monoclinic hafnium oxide [#14], complex formed by Sc at the Hf position and Sc at the Hf position (ScHf–ScHf), charge -1, spin 1/2, about C1 symmetry, nucleus: O with 2 Hf at 2.03 to 2.11 Å and 1 Sc at 2.06 Å, 2.81 Å from the atom with the most spin
functional: DD-PBE0 on HSE06 geometries
remark: this charge is never the stable one
isotropic ¹⁷O HFCC: -6.84 MHz
uniaxial hyperfine constant b of the oxygen-17 nucleus (A∥ = a + 2b): -7.02 MHz
¹⁷O nuclear quadrupole coupling e²Qq/h: -0.87 MHz
N↑ − N↓ in the atom's Voronoi cell: 0.040 electrons

α-quartz silica [#154], complex formed by a native O interstitial and Zr at the Si position (O_i–Zr_Si), charge +1, spin 1/2, about C1 symmetry, nucleus: O with 1 Si at 1.61 Å and 1 Zr at 1.92 Å, 2.63 Å from the atom with the most spin
functional: HSE
principal component of A(¹⁷O) with the smallest absolute value: 0.65 MHz
intermediate-magnitude principal value of the ¹⁷O hyperfine tensor: 0.75 MHz
largest-magnitude principal value of the ¹⁷O hyperfine tensor: -10.7 MHz
core correction A1c to the ¹⁷O Fermi-contact hyperfine coupling: 2.88 MHz

loss of H⁺ and H2O from [Sn(NH3)(H2O)4]²⁺ to give [Sn(NH3)(OH)(H2O)2]⁺ in aqueous solution
functional: LC-ωPBE-D3(BJ)/SMD//B3LYP-D4 with no outer waters and a literature proton hydration energy
remark: the same calculation in ωB97M-V/SMD missed its lab check; the method's mean absolute error on like measurements is 4.1 log units
ionisation constant pKa at 25 °C: -0.8

bare Ru(0001), band of the Al-C stretch of CH3 bonded to Al (mixed with the rock of CH3 bonded to Al; one mode per cell) at the reacting site after the step AlMe3 → AlMe2* + Me*, 1.0 nm² cell
functional: rev-vdW-DF2
remark: not checked against measurements; the product may have lower forms
out-of-plane IR intensity per cell: 13 km/mol

a-InGaZnO (In:Ga:Zn = 5:1:3), O atom (bonded to 4 In; 3.28 Å from the defect) at interstitial H (charge +1; as a hydroxyl; nearest metals Ga at 2.5 Å, In at 2.6 Å, In at 2.6 Å, In at 2.9 Å and In at 3.1 Å)
functional: r²SCAN
remark: not checked against measurements; a learned potential made the glass; without the cell's charged background, about 0.2 eV higher per unit of positive charge; with the core hole its sign may differ
O 1s binding energy shift without final-state effects, relative to the O average in the defect-free film: 0.47 eV
initial-state O 1s core-level binding energy shift relative to the same atom in the defect-free structure: 0.16 eV

neutral hydrolysis of the Si-O bond in the silicon oxynitride cluster model Si(OH)3-OSi(NH2)3 in water, +3 explicit H2O, pure H2O, associative, not the lowest path found
functional: LC-ωPBE-D3(BJ)/SMD//B3LYP-D4
remark: this method missed its lab check
Gibbs free energy barrier at 25 °C (largest rise from the reactants or any preceding minimum): 75.5 kJ/mol

disilicon dinitride oxide [#36], Co at the Si position (CoSi), net magnetization 6 μB (q = +1), 5 μB (q = 0)
functional: HSE
remark: from an extrapolated curve; such values missed their lab check
Franck–Condon relaxation energy in charge state +1 after a vertical transition from charge state 0: 0.61 eV
Huang–Rhys factor in charge state +1, starting from the geometry of charge state 0: 12

Ge dangling bond (backed by three Si) with N in place of the Ge near the interface of SiO2 on relaxed Si0.75Ge0.25(001), 0.6 angstroms inside the Si0.75Ge0.25 from interface 2
functional: HSE
remark: one site in one model
net spin moment, q = -1: 1 μB
d(N–Si), shortest bond of the N atom, q = -1: 1.655 Å
Q(N) from IAO analysis, charge state -1: -1.10 e
peak single-atom spin from Hirshfeld population analysis, on Si, in the -1 charge state: 0.45 μB

bare Mo(110), surface Mo atom (bonded to 10 Mo, and to C and Si of the adsorbate; 0.2 Å above the adsorbate-free surface's top heavy atom; one of 2 alike) beside reacted SiMe3F (split into C2H6FSi (on Mo) and CH3 (on Mo)), coverage 0.89 per nm²
functional: RPBE ΔSCF on r2SCAN+rVV10 geometries
remark: its lab check passed, but had no case like this; other products may be lower
BE(Mo 3d5/2) relative to the Fermi edge with single-line experimental calibration: 227.80 eV
binding energy offset of the molybdenum 3d5/2 photoemission peak from the substrate's own peak: -0.10 eV

B on Si's site near the interface of SiO2 on Si(001) (model 3), 7.7 Å into the Si from interface 1
functional: HSE
remark: one site in one model; shallow levels aren't counted
stable defect charge state q from VBM to CBM of Si: -1 e

gaseous Ga(allyl)Me2, name: (allyl)dimethylgallium
functional: binary-encounter-Bethe (BEB) theory on G0W0 levels//ωB97X-D3(BJ)
remark: this method missed its lab check
maximum total ionisation cross section by electron impact: 18.0 Å²

single Co adatom on the Ta_0.75Mg_0.25 top layer of Ta(110)
functional: r2SCAN+rVV10
remark: functionals disagree on its spin; the added element's arrangement is assumed
dTS(ad–Ta), shortest, lowest-barrier hop: 2.35 Å
saddle-point height over the outermost atom of the clean surface, lowest-energy hopping path: 1.44 Å
q_Bader(TS), lowest-barrier hop: -0.54 e
abs(μ_spin) on the adatom (Hirshfeld, easiest-hop saddle): 2.02 μB

bare amorphous Al2O3, F atom (bonded to W; one of 4 alike) of intact adsorbed WF6, coverage 0.90 per nm²
functional: r2SCAN+rVV10
remark: one small patch, and a learned potential made the glass; partly dissociated, with a bond stretched by over 18%; at best metastable, as a reacted form is lower
internuclear distance of the fluorine-tungsten bond: 1.85 Å
vertical distance above the highest heavy atom of the adsorbate-free surface: 1.9 Å

diamond cubic silicon, complex formed by a substitutional Se dopant and a substitutional N dopant (SeSi–NSi), net magnetization 0 μB (q = +1), 1 μB (q = 0)
functional: r²SCAN
remark: depends on the cell's size; such energies were too low in their lab check
vertical defect-to-conduction-band transition energy, initial charge 0: 0.08 eV
classical (Franck-Condon) emission energy for radiative hole capture at charge 0: 0.69 eV
optical ionization energy (vertical) for hole detrapping from charge +1: 0.73 eV

a-InGaZnO (In:Ga:Zn = 1:4:1), O atom (bonded to 2 Ga and 2 Zn at 1.91 to 2.07 Å), quenched, defect-free, sample ID 5
functional: r2SCAN with semicore states
remark: such values missed their lab check; a learned potential made the glass
¹⁷O C_Q: 4.26 MHz

monoclinic gallium oxide, As interstitial defect (As_i), q = +5, n_def = 1 × 10²⁰ cm⁻³, no scattering by free carriers
functional: PBEsol (partly with r2SCAN force constants) + T-matrix and Boltzmann transport
remark: the same calculation in r2SCAN missed its lab check on dopants that give free carriers; the defect's scattering is probably a little low
mean phonon-defect scattering rate τ⁻¹ at a frequency of 1.5 THz: 31 ns⁻¹
mean phonon-defect scattering rate τ⁻¹ at a frequency of 2 THz: 240 ns⁻¹
mean phonon-defect scattering rate τ⁻¹ at a frequency of 3 THz: 220 ns⁻¹
mean phonon-defect scattering rate τ⁻¹ at a frequency of 4 THz: 250 ns⁻¹
mean phonon-defect scattering rate τ⁻¹ at a frequency of 6 THz: 330 ns⁻¹

non-crystalline Ga-Zn oxide of metal composition Ga:Zn = 1:5, Zn atom (bonded to 3 O; to 4 O without the defect; 1.94 Å from the defect) at an O vacancy (charge 0; the missing O was bonded to 5 Zn; nearest metals Zn at 1.9 Å, Zn at 2.0 Å, Zn at 2.1 Å, Zn at 2.4 Å and Zn at 2.6 Å)
functional: LAK on r2SCAN geometries
remark: such values missed their lab check; a learned potential made the glass; the sign means little, as η is near 1
C_Q (e²qQ/h) of ⁶⁷Zn: 20.4 MHz

dissociation of adsorbed Si3H8 into adsorbed SiH3SiHSiH3 and H on the Si-terminated C54-TiSi2(111) surface precovered with 4.4 CH3CH(CH3)O/nm², 1.36 nm² of surface per periodic cell
functional: RPBE//rev-vdW-DF2
remark: the layer has a lower arrangement that the search missed; the surface itself rearranges; counts from the reactant's rearranged layer; the top may be too high, as its layer is in a higher form than the reactant's; the search may have missed a lower arrangement of the layer
apparent activation energy relative to the gas-phase reactant: 3.40 eV

rhombohedral lanthanum aluminate [#167], Cu at the Al position (CuAl), net magnetization 2 μB (q = 0), 1 μB (q = -1)
functional: HISS
remark: from an extrapolated curve; such barriers missed their lab check, and real ones can be far lower
electron capture barrier Eb (classical, CCD, initial charge state q = 0): 1.61 eV

charge-compensated La/Gd co-doped polar orthorhombic Hf0.5Zr0.5O2 (Pca2_1) with La on 6.25% and Gd on 6.25% of cation sites and vacancies on 3.12% of O sites, stress-free, one Hf14Zr14La2Gd2O62 SQS, monodomain, 1 = long axis, 3 = polarization direction with fluorite as the nonpolar reference
functional: GGA-PBEsol
remark: not checked against measurements
stiffness tensor element c11: 314 GPa
stiffness tensor element c22: 351 GPa
stiffness tensor element c33: 355 GPa
stiffness tensor element c23: 130 GPa
stiffness tensor element c13: 116 GPa
stiffness tensor element c12: 135 GPa

wurtzite InN [P63mc], Si on In's site, charge +1, no free-carrier scattering, 1e20 defects/cm³
functional: PBEsol (partly with r2SCAN force constants) + T-matrix and Boltzmann transport
remark: the same calculation in r2SCAN missed its lab check on dopants that give free carriers; the host's gap nearly or wholly closes in this functional
average defect scattering rate of 0.5 THz phonons from mass contrast alone: 0.012 ns⁻¹
average defect scattering rate of 1 THz phonons from mass contrast alone: 0.18 ns⁻¹
average defect scattering rate of 1.5 THz phonons from mass contrast alone: 0.84 ns⁻¹
average defect scattering rate of 2 THz phonons from mass contrast alone: 2.5 ns⁻¹
average defect scattering rate of 3 THz phonons from mass contrast alone: 20 ns⁻¹
average defect scattering rate of 4 THz phonons from mass contrast alone: 50 ns⁻¹

gas-phase dissociative ionization e⁻ + NbF5(OMe2) → NbF4(OMe2) + F⁺ + 2 e⁻
functional: r2SCAN-D4//ωB97X-D3(BJ)
remark: not checked against measurements
0 K thermochemical threshold energy: 23.20 eV

hafnon (hafnium silicate), complex formed by Ti at the Hf position and P at the Si position (TiHf–PSi), charge 0, spin 1/2, about C2v symmetry, nucleus: Ti with 8 O at 2.08 to 2.63 Å, part of the defect and with the most spin
functional: r2SCAN on HSE06 geometries
remark: transition-metal guests' couplings missed their lab check; the orbital term is left out, and may be large; in a test radical the isotropic part was over 25% off the all-electron value
dipolar hyperfine constant T for ⁴⁷Ti (A∥ = a_iso + 2T): 17.7 MHz

amorphous Al2O3 on amorphous SiO2, Al atom (bonded to 3 O at 1.74 to 1.89 Å and 1 Al at 2.67 Å; 1.4 Å from the defect's centre; at the interface) at an O vacancy (charge 0; 0.5 Å into the amorphous Al2O3 from the interface) in a stack
functional: HSE
remark: one small model of the interface
ground-state intrinsic atomic orbital (IAO) charge on the aluminum atom: 0.90 e